First-principles data

MgCdZnSe3 in Imm2, (010) surface, 6.2 Å film; DFT (PBEsol); E_surf 0.44 J/m2
LaAg2Sn in #194; MACE-MPA-0 (machine-learned potential); arithmetic mean of the Voigt and Reuss shear moduli 25.07 GPa; Hill-averaged Young's modulus 67.20 GPa; elastic stiffness coefficient c11 103.2 GPa; elastic stiffness coefficient c12 68.14 GPa; elastic stiffness coefficient c13 44.73 GPa; elastic stiffness coefficient c33 109.9 GPa
ZrI2Cl in #38; rev-vdW-DF2; volume 35.0 Å3/atom
ZrCuAl2 in #123, neutral C interstitial defect, 32-atom simulation cell; HSE06 hybrid DFT; density of electronic states g(E) within roughly 0.4 eV on either side of the Fermi level 0.278 states/eV per atom
TiMoSe4, As incorporated on the Se sublattice (next to 1 Mo and 2 Ti) in a sheet, dopant: As, 4.17%; DFT-LDA; density of electronic states g(E) within roughly 0.4 eV on either side of the Fermi level 0.632 states/eV per atom
Mg2Co3Ga, (10-10)-cut slab, thickness: approx. 8 Å, indexing: ordered cell, substitution: Cu for outermost Co; HSE06 hybrid DFT; net magnetization 0.81 μB/atom
PtPd3Bi8 in R-3, Ag substituting for Bi (next to 1 Bi and 3 Pd), 1 in 16; r2SCAN meta-GGA; energy of substitution 0.96 eV
(001)-oriented KAlS2 surface in #15, thickness t = 7.6 Å; DFT-LDA; electron affinity (EA) 2.58 eV